When Co on Al's site in α-Al2O3 (space group R-3c) (charge -2, spin 1, about C3 symmetry, nucleus: Al with 6 O at 1.77 to 2.02 Å, 3.18 Å from the atom with the most spin, mean of 3 alike) is calculated with PBEsol on HSE06 geometries, the ²⁷Al CQ is -6.01 MHz and the Voronoi spin population of the atom is 0.000 electrons.
We ran DD-PBE0 on HSE06 geometries on Zr incorporated on the Al sublattice paired with Sc incorporated on the Al sublattice (Zr_Al–Sc_Al) in wurtzite aluminum nitride (charge 0, spin 1/2, about C1 symmetry, nucleus: Al with 4 N at 1.84 to 1.91 Å, 5.35 Å from the atom with the most spin) and found that its ²⁷Al CQ is 3.07 MHz and its Voronoi spin population of the atom is 0.005 electrons.